{"formula": "Gd2ZnTiO6", "sg": "P21/c", "xc": "r2SCAN, with HSE06's ε∞", "maximum zone-center phonon frequency with LO-TO splitting [cm⁻¹]": 691, "birefringence Δn at zero frequency": 0.24}
{"formula": "CaLaFeMoO6", "sg": "Pc", "xc": "r2SCAN+U, with HSE06's ε∞", "maximum zone-center phonon frequency with LO-TO splitting [cm⁻¹]": 710}
{"formula": "Gd3AlS6", "sg": "Cmc2_1", "xc": "r2SCAN, with HSE06's ε∞", "maximum zone-center phonon frequency with LO-TO splitting [cm⁻¹]": 479}
{"formula": "AlTi2O5", "sg": "Cmc2_1", "xc": "r2SCAN+U, with HSE06's ε∞", "maximum zone-center phonon frequency with LO-TO splitting [cm⁻¹]": 900}
{"formula": "zircon-type terbium chromate(V)", "xc": "r2SCAN+U, with HSE06's ε∞", "maximum zone-center phonon frequency with LO-TO splitting [cm⁻¹]": 947, "birefringence Δn at zero frequency": 1.19}
{"formula": "Sr4V4O11", "sg": "Cmmm", "xc": "r2SCAN+U, with HSE06's ε∞", "maximum zone-center phonon frequency with LO-TO splitting [cm⁻¹]": 850, "birefringence Δn at zero frequency": 1.819}
{"formula": "Cu5O2(AsO4)2", "sg": "P-1", "xc": "r2SCAN+U, with HSE06's ε∞", "maximum zone-center phonon frequency with LO-TO splitting [cm⁻¹]": 896, "birefringence Δn at zero frequency": 0.639}
{"formula": "Li5Fe5Cr2O12", "sg": "C2", "xc": "r2SCAN+U, with HSE06's ε∞", "maximum zone-center phonon frequency with LO-TO splitting [cm⁻¹]": 690, "reciprocal effective permittivity for polarons (1/ε∞ − 1/ε0)": 0.1449}
{"formula": "Cd2MnTe3", "sg": "P3m1", "xc": "r2SCAN+rVV10, with PBEsol+U's ε∞", "maximum zone-center phonon frequency with LO-TO splitting [cm⁻¹]": 201}
{"formula": "Ni2SiO4", "sg": "Fd-3m", "xc": "r2SCAN+U, with HSE06's ε∞", "maximum zone-center phonon frequency with LO-TO splitting [cm⁻¹]": 948, "negative-permittivity bandwidth in the 770–1250 cm⁻¹ range [cm⁻¹]": 146.2}
{"formula": "Li8Fe4O11", "sg": "P1", "xc": "r2SCAN+U+rVV10, with HSE06's ε∞", "maximum zone-center phonon frequency with LO-TO splitting [cm⁻¹]": 729}
{"formula": "NaMnVO4", "sg": "Pnma", "xc": "r2SCAN+U, with HSE06's ε∞", "maximum zone-center phonon frequency with LO-TO splitting [cm⁻¹]": 929, "birefringence Δn at zero frequency": 0.743}
{"formula": "Gd3FeO6", "sg": "Cmc2_1", "xc": "r2SCAN, with HSE06's ε∞", "maximum zone-center phonon frequency with LO-TO splitting [cm⁻¹]": 670}
{"formula": "NiMnP2O7", "sg": "C2", "xc": "r2SCAN+U, with HSE06's ε∞", "maximum zone-center phonon frequency with LO-TO splitting [cm⁻¹]": 1219}
{"formula": "Ag2MnGeSe4", "sg": "I-4", "xc": "r2SCAN, with PBEsol+U's ε∞", "maximum zone-center phonon frequency with LO-TO splitting [cm⁻¹]": 271}
{"formula": "CrTi2O5", "sg": "P-1", "xc": "r2SCAN+U, with HSE06's ε∞", "maximum zone-center phonon frequency with LO-TO splitting [cm⁻¹]": 847, "largest principal refractive index": 2.40}